formula	space group	theory	calculated least direct gap [eV]	calculated band gap with spin-orbit coupling [eV]	density [g/cm³]	energy above competing phases [meV/atom]
HfPd2Ba4O8	Immm, No. 71	hybrid DFT (HSE06)	2.22	1.75	7.27	29